First-principles data

Q: What does r2SCAN+rVV10 give for Cd substituting for Zn in LN-type ZnTiO3 (1 in 8)?
A: The energy of substitution is 0.9 eV.